At the r²SCAN level, Sr3Rh8B6 [Fmmm, no. 69] (remark: +1.74 eV on another face) shows a r2SCAN-calculated ΔΔE_ads(H − S) of 2.08 eV.